Formula, Symmetry, System, Functional, Remark, Result
Ni3Si, Pm-3m, "Ir substituting for Ni, 1 in 24", HISS, -, DOS within ~0.4 eV of E_F 0.401 states/eV per atom
BaSr2CrF8, P-1, "(110) surface, 7.1 Å film", DFT-HSE06, -, EA 1.42 eV
AlPd6Ba2B, "C2/m, monoclinic", "neutral H in an interstitial position (H(i)), 30-site supercell", DFT-PBEsol, doubtful: it relaxed to a cell whose proportions differ from the given one's by over 8%, DOS within ~0.4 eV of E_F 0.375 states/eV per atom
RuSbP, "Pmn2_1, orthorhombic", "neutral Ru vacancy (VRu), 24 atoms per supercell, pure elements as reference", DFT-PBEsol, -, E_f 3.21 eV
GaNiRuV, "I-4m2, tetragonal", "(100) facet, 7.6 Å slab", DFT-r2SCAN, -, work function 4.71 eV
Ti5Hf3C2N4, "P1, triclinic", -, DFT-PBEsol, -, formation energy -1.38 eV atom⁻¹
Li4SeO5, C2/c, "(001) surface, 15.5 Å film", DFT (LDA), doubtful: it includes the strain energy of another functional's geometry, surface energy γ 0.91 J m⁻²
Pt4Rh, "I4/m, tetragonal", "(110) facet, 13.1 Å slab", DFT (LDA), doubtful: it includes the strain energy of another functional's geometry, surface energy γ 2.85 J m⁻²
MoHf4C5, "R-3m, rhombohedral", "neutral Hf vacancy (VHf) (site 2 of 2), 30-site supercell", TM, -, DOS within ~0.4 eV of E_F 0.403 states/eV per atom
AlLuHF5, "I4mm, tetragonal", -, DFT-r2SCAN, doubtful: two programs disagree under PBEsol, calculated bandgap energy 7.07 eV
Heusler GaMnCo2, -, "Al at the Mn position (AlMn), 1 of 8 replaced", DFT (LDA), -, DOS within ~0.4 eV of E_F 0.720 states/eV per atom; near-E_F spin polarization 56.82 %; total spin magnetic moment of the cell 28.61 μ_B; largest atomic spin magnetic moment 2.584 μ_B
Sc6Se5S, "C2/m, monoclinic", "neutral S self-interstitial (S(i)), 36-site supercell", DFT-HSE06, -, DOS within ~0.4 eV of E_F 0.311 states/eV per atom
CaCu2Si, R-3m, "(11-20) surface, 8.1 Å film", DFT-HSE06, -, DOS within ~0.2 eV of E_F 0.287 states/eV per atom
FeCo3Ge, Cmcm, "(110) surface, 7.6 Å film", DFT-r2SCAN, -, net spin moment 1.65 μB/atom
Cd5MgS4Te2, "P3m1, trigonal", "Sb at the Te position (SbTe) (next to 4 Cd), 1 of 8 replaced", GAM, "doubtful: the moment doesn't fit the electron count, so bands are partly filled on this k-mesh", total spin magnetic moment of the cell 0.575 μ_B; largest atomic spin magnetic moment 0.122 μ_B
Pd2Pt3, "I4/mmm, tetragonal", "(110) facet, 3.9 Å slab", N12, -, DOS within ~0.2 eV of E_F 1.953 states/eV per atom
Zr2SSeTe2, Pm, "sheet, 1 layer", r2SCAN+rVV10+SOC, -, work function 4.92 eV
CoNiSn4, R-3m, -, PET-OMat-S (machine-learned potential), -, incompressibility 84 GPa
Ca2In2Bi3, C2/m, "(100) surface, 8.1 Å film", DFT-r2SCAN, -, work function 3.85 eV
rhombohedral perovskite GaLaO3, -, "Nd at the La position (NdLa), 1 of 6 replaced", TASK, -, calculated highest occupied to lowest unoccupied eigenvalue gap 1.105 eV
Ir7Ru9, "P3m1, trigonal", "Ag at the Ru position (AgRu) (site 1 of 9), Ag doping level: 11.1%", DFT-r2SCAN, -, DOS within ~0.4 eV of E_F 0.909 states/eV per atom
MnInF3, "Ama2, orthorhombic", "(100) facet, 4.1 Å slab", PBEsol+DMFT, not the ground state, maximum long-time d-shell magnetic moment in the paramagnetic phase 4.902 μ_B; maximum instantaneous local moment of a d shell 4.912 μ_B
HgPdTl2Cl6, "C2/m, monoclinic", "(100) facet, 10.3 Å slab", DFT (LDA), doubtful: it includes the strain energy of another functional's geometry, surface energy γ 0.13 J m⁻²
AlYMg, -, "(10-10)-oriented film, thickness ≈ 9 Å, Lu substituted for the outermost Y", DFT (LDA), -, work function 3.93 eV
ZrSn3S8, P2/m, -, r2SCAN+D3(BJ), doubtful: it includes the strain energy of another functional's geometry, formation energy -0.89 eV atom⁻¹
SnGa3Cu4Sr2, "P-4m2, tetragonal", -, DFT-HSE06, -, formation energy -0.30 eV atom⁻¹
ZrIr4Sn6, I-42m, "(001) surface, 4.8 Å film", DFT (LDA), doubtful: it includes the strain energy of another functional's geometry, surface energy γ 1.50 J m⁻²
MoYN3, "P2_1/m, monoclinic", "(110) facet, 11.9 Å slab", HISS+SOC, -, EA 3.59 eV
Sc4As2SeS, P2/m, "neutral N interstitial, 32-atom cell, from the pure elements", DFT-r2SCAN, -, E_f 0.61 eV
PtFeNb14, "P4/mmm, tetragonal", "neutral Nb vacancy (VNb) (site 3 of 5), 32-site supercell", DFT-HSE06, -, DOS within ~0.4 eV of E_F 0.625 states/eV per atom
ZnLiNaTe2, "P3m1, trigonal", -, DFT-HSE06, -, CBM effective mass 0.14 m_0
Fe4As4SbP3, Cm, -, PBEsol+DMFT, -, maximum long-time d-shell magnetic moment in the paramagnetic phase 0.293 μ_B; maximum instantaneous local moment of a d shell 1.644 μ_B